Formula & Space group & Method & Remark & net magnetization [Bohr magnetons per atom] \\
\hline
Sm4IrGa12 & Im-3m & r2SCAN meta-GGA & 4f moments left out & 0.0 \\
YCu4P2 & P42/mnm & r2SCAN meta-GGA & - & 0.0 \\
NiPtO3 & R3c & r2SCAN+U & - & 0.0 \\
Bi12NiGa11O48 & Cmmm & HSE06 hybrid DFT & the magnetic order is undecided & 0.0 \\
MoTeSe & P21/c & rev-vdW-DF2 & - & 0.0 \\
LaAcN₂ & R3̄m, #166 & r2SCAN+rVV10 & - & 0.0 \\
Hf$_{4}$MgMoN$_{6}$ & C2/m & r2SCAN meta-GGA & the magnetic order is undecided & 0.0 \\
BiLi$_{7}$S$_{2}$ & P4$_{1}$2$_{1}$2 & r2SCAN+rVV10 & - & 0.0 \\